{"formula": "NaB3C", "sg": "Pnma", "case": "carriers: electrons", "xc": "a thermal average over PBEsol's bands (fitted to HSE06's)", "electron conductivity effective mass (HSE06) [mₑ]": 0.609}
{"formula": "MgIn3N4", "sg": "P-43m", "case": "(221) surface", "xc": "r²SCAN", "E_surf [J m-2]": 1.4}
{"formula": "CdSr2H4F2", "sg": "I4/mmm", "xc": "G₀W₀@r²SCAN", "onset energy of fast electron-initiated impact ionization (G0W0) [eV]": 6.1, "one-shot GW band gap adopted for the impact-ionization rate calculation [eV]": 3.79, "onset of fast hole impact ionization (II) in one-shot GW [eV]": 6.5, "one-shot GW lifetime of electrons 15 eV above the bottom of the conduction band [fs]": 0.63}
{"formula": "GaPd3", "sg": "I4/mmm", "xc": "r²SCAN", "net magnetization [μ_B/atom]": 0.0}
{"formula": "La3CBr6", "sg": "P-1", "xc": "r²SCAN", "D_calc [g/cm^3]": 4.37, "formation energy with respect to competing phases [meV atom⁻¹]": 44, "E_coh per atom [eV per atom]": 4.70}
{"formula": "Fe2Ga2As2O9", "sg": "Pbam", "xc": "r²SCAN+U", "formation energy from the elements [eV per atom]": -1.7}
{"formula": "MgCd2Sb2", "sg": "Ibca", "case": "temperature: 300", "xc": "Boltzmann equation in PET-MAD, on a structure that the potential relaxed and DFT didn't", "mean relative phonon linewidth at 300 K (BTE, machine-learning potential) [%]": 9.79}
{"formula": "Ta3MgN4", "sg": "P-3m1", "xc": "r²SCAN", "D_calc [g/cm^3]": 12.39, "formation energy with respect to competing phases [meV atom⁻¹]": 176, "E_coh per atom [eV per atom]": 6.81, "Fermi-level density of states [per eV per atom]": 0.40}